Calculated properties

1. NbTe (P-6m2, No. 187): MACE-MPA-0 (machine-learned potential) (remark: without LO-TO splitting) highest zone-center phonon frequency 184 cm⁻¹
2. Sr5Ca3N4Se (Cm, No. 8): hybrid DFT (HSE06) volume 26 Å³ per atom
3. SrCd2As2O8 (R-3, No. 148): DFT-PBEsol formation energy -1.6 eV per atom
4. 1T-MnSe2 (P-3m1, No. 164), +0.75% biaxial strain in the (0001) plane: r2SCAN+rVV10 (remark: without LO-TO splitting) highest zone-center phonon frequency 289 cm⁻¹